transition-state theory on rev-vdW-DF2//r²SCAN+rVV10 (no better than guessing on published processes) run on bare TiN(100) versus amorphous Al2O3 with 7.2 OH per nm², initial uptake of bis(ethylbenzene)molybdenum after the inhibitor 3-hexyne (100 Pa; a full layer wherever it stays), precursor at 10 Pa (remark: this method missed its lab check on sticking probabilities; first steps on ideal surfaces, not a film's selectivity; one patch of a glass that a learned potential made; the slab has a lower form; this approach missed its lab check on selectivity; uptake on Al2O3 may be too low; uptake on TiN(100) may be too low) finished: lg of the uptake rate on TiN(100) relative to that on Al2O3, at 150 °C = 5.6